Q: What does PBEsol on HSE06 geometries give for an O self-interstitial neighboring an O self-interstitial in cubic Y2O3 (Ia-3) (charge -1, spin 1/2, about C1 symmetry, nucleus: Y with 7 O at 2.22 to 2.47 Å, 2.31 Å from the atom with the most spin) (remark: this charge is never the stable one; the isotropic part lacks core polarization)?
A: The A_iso(⁸⁹Y) is -3.68 MHz and the axial component b of the ⁸⁹Y hyperfine tensor (where A∥ = a + 2b) is -2.38 MHz.